Calculated properties

hexagonal CrSi<sub>2</sub> by r2SCAN meta-GGA → c<sub>V</sub>(298 K) 0.555 J/g·K
KErTe<sub>2</sub> (#166) by r2SCAN+rVV10 → c<sub>V</sub>(298 K) 0.211 J/g·K
Ca3Bi2 (P-3m1) by r2SCAN+rVV10 → c<sub>V</sub>(298 K) 0.224 J/g·K
Ba<sub>2</sub>CaCr<sub>2</sub>O<sub>6</sub> (#139) by r2SCAN+U → c<sub>V</sub>(298 K) 0.440 J/g·K
AgSbP<sub>2</sub>S<sub>6</sub> (#2) by r2SCAN+rVV10 → c<sub>V</sub>(298 K) 0.446 J/g·K
CsI2Br (Pnma) by r2SCAN+rVV10 → c<sub>V</sub>(298 K) 0.211 J/g·K
ZnInAlO<sub>4</sub> (#63) by r2SCAN meta-GGA → c<sub>V</sub>(298 K) 0.476 J/g·K
ordered Sn<sub>0.5</sub>Ge<sub>0.5</sub>O<sub>2</sub> (#65) by r2SCAN meta-GGA → c<sub>V</sub>(298 K) 0.419 J/g·K
Mg3CrN4 (Pmn21) by r2SCAN meta-GGA → c<sub>V</sub>(298 K) 0.758 J/g·K
Sc2CrVO6 (R3) by r2SCAN+U → c<sub>V</sub>(298 K) 0.645 J/g·K
BiMnS2Cl (Pnma) by r2SCAN meta-GGA → c<sub>V</sub>(298 K) 0.323 J/g·K
BaHfN<sub>2</sub> (#129) by r2SCAN meta-GGA → c<sub>V</sub>(298 K) 0.239 J/g·K
Ba3Se2S (P-3m1) by r2SCAN+rVV10 → c<sub>V</sub>(298 K) 0.242 J/g·K
LiBaPO<sub>4</sub> (#159) by r2SCAN meta-GGA → c<sub>V</sub>(298 K) 0.501 J/g·K
Sr3(BO3)P (P63/mmc) by r2SCAN meta-GGA → c<sub>V</sub>(298 K) 0.440 J/g·K
X2-Sc<sub>2</sub>SiO<sub>5</sub> (#15) by r2SCAN meta-GGA → c<sub>V</sub>(298 K) 0.697 J/g·K
SrAl<sub>2</sub>SiO<sub>3</sub>N<sub>2</sub> (#19) by r2SCAN meta-GGA → c<sub>V</sub>(298 K) 0.595 J/g·K
cubic BAs (#216) by r2SCAN meta-GGA → c<sub>V</sub>(298 K) 0.397 J/g·K
LaZr<sub>2</sub>F<sub>11</sub> (#72) by r2SCAN meta-GGA → c<sub>V</sub>(298 K) 0.560 J/g·K
YMgCrS<sub>4</sub> (#74) by r2SCAN meta-GGA → c<sub>V</sub>(298 K) 0.533 J/g·K
HfNiGe (#216) by r2SCAN meta-GGA → c<sub>V</sub>(298 K) 0.225 J/g·K
CdSn<sub>2</sub>F<sub>6</sub>·6H<sub>2</sub>O (#2) by r2SCAN+rVV10 → c<sub>V</sub>(298 K) 0.689 J/g·K
K<sub>2</sub>CaThSe<sub>4</sub> (#10) by r2SCAN+rVV10 → c<sub>V</sub>(298 K) 0.289 J/g·K
Ca<sub>4</sub>TiN<sub>4</sub> (#2) by r2SCAN meta-GGA → c<sub>V</sub>(298 K) 0.683 J/g·K
AlN (R3m) by r2SCAN meta-GGA → c<sub>V</sub>(298 K) 0.724 J/g·K
Sr<sub>2</sub>BN<sub>2</sub>I (#11) by r2SCAN meta-GGA → c<sub>V</sub>(298 K) 0.348 J/g·K
Ni2PdF6 (P42/mnm) by r2SCAN+U → c<sub>V</sub>(298 K) 0.565 J/g·K
SrHg<sub>2</sub>O<sub>2</sub>Cl<sub>2</sub> (#14) by r2SCAN meta-GGA → c<sub>V</sub>(298 K) 0.265 J/g·K
NiSiO3 (C2/c) by r2SCAN+U → c<sub>V</sub>(298 K) 0.616 J/g·K
ordered MoTe<sub>1.5</sub>Se<sub>0.5</sub> (#156) by r2SCAN+rVV10 → c<sub>V</sub>(298 K) 0.215 J/g·K
ErVO<sub>4</sub> (#88) by r2SCAN meta-GGA → c<sub>V</sub>(298 K) 0.390 J/g·K
YTiSi<sub>2</sub>O<sub>7</sub> (#5) by r2SCAN+U → c<sub>V</sub>(298 K) 0.602 J/g·K